| formula | symmetry | functional | remark | result |
|---|---|---|---|---|
| C24H16Cd2N14O6 | P-1, no. 2 | r2SCAN+rVV10 | - | elastic tensor component C44 5.2 GPa; elastic tensor component C55 3.9 GPa; elastic tensor component C66 5.3 GPa; elastic tensor component C14 0.2 GPa; elastic tensor component C15 -1.7 GPa; elastic tensor component C16 -1.2 GPa |
| MnAsO4 | P2_1/c, no. 14 | r2SCAN+U | - | Pugh's ductility index (B/G) 1.60; P-wave velocity V_P 5.50 km/s; S-wave velocity V_S 3.21 km/s; average sound speed v_avg 3.56 km/s; Debye temperature 463 K; glass limit of κ_lat 1.3 W/(m K) |
| C8H7NO3S | P2_1/m, no. 11 | r2SCAN+rVV10 | - | ΔE_f -0.27 eV/atom |
| TaV2N | C2/m, no. 12 | r2SCAN | - | mean ε2 over 800–2500 nm (interband only, no Drude term) 41 |
| K2LiVCl6 | Fm-3m, no. 225 | r2SCAN+U | - | mean K Bader volume 22.0 Å3; mean Li Bader volume 3.6 Å3; mean V Bader volume 9.2 Å3; mean Cl Bader volume 30.2 Å3 |
| La6Sb2PSe3 | C2/m | r2SCAN+rVV10 | - | bulk modulus B 68 GPa |
| Ca3Al2N4 | Pnnm, no. 58 | r2SCAN shifted to the HSE06 gap | - | n(0) 2.19; high-frequency dielectric constant ε_∞ 4.80; RI at 589 nm 2.28; double refraction at long wavelengths 0.080; refractive-index anisotropy at 589 nm 0.097; Abbe's number 18 |
| Ce2ONSe | P3m1, no. 156 | r2SCAN | - | NN Ce–N separation 2.28 Å; NN Ce–O separation 2.35 Å; NN Ce–Se separation 3.08 Å |
| MgTa2Pd9 | P4/mmm, no. 123 | r2SCAN | - | electric field gradient (EFG) V_zz at magnesium nuclei 0.18 ×10²¹ V/m²; quadrupole asymmetry parameter for magnesium 0.00; Mg quadrupolar coupling constant C_Q (absolute value) 0.881 MHz; highest NQR transition frequency for Mg 0.264 MHz |
| SrYO(BO3) | Pnma, no. 62 | r2SCAN shifted to the HSE06 gap | - | photon energy at which the direct absorption coefficient reaches 1 μm⁻¹ 6.23 eV; calculated E_onset − E_g 0.32 eV; photon energy at which the direct absorption coefficient reaches 10 μm⁻¹ 7.45 eV; α_direct at λ = 589 nm 0.00 per μm; ideal solar conversion efficiency of a 0.5 micron thick PV cell without phonon-assisted absorption 0.0 % |
| C13H20O2 | Cc, no. 9 | r2SCAN + SOC | - | valence-band spin-splitting energy 0.00 meV; conduction-band spin splitting Δ_c 0.00 meV |
| Gd2InGe2 | P4/mbm | r2SCAN | metallic, and in good metals electrons carry most of the heat | Pugh's ductility index (B/G) 1.85; P-wave velocity V_P 3.82 km/s; S-wave velocity V_S 2.14 km/s; average sound speed v_avg 2.38 km/s; Debye temperature 248 K; glass limit of κ_lat 0.55 W/(m K) |